the reaction Al(N(CH3)2)3I* → Al(N(CH3)2)3* + I* on Al/Sc-terminated Al3Sc(111) | rev-vdW-DF2 | breaking Al-I bond distance at the TS: 3.07 angstrom | transition-state imaginary-mode wavenumber with immobile slab atoms, sign dropped: 38 cm^-1 | transition-state net Bader charge of the adsorbate: -0.96 e | zero-point energy correction to the forward activation energy: -0.06 eV